r2SCAN run on MgNa6O4 (P63mc), neutral vacancy on the O sublattice (6-fold site), cell size N_atoms = 44 finished: theoretical widest gap near the Fermi level = 1.672 eV, theoretical gap between filled and empty levels = 0.860 eV
PBEsol run on epsilon-iron monosilicide (001), 11.1 Å thin film (remark: doubtful) finished: surface energy = 2.7 J/m2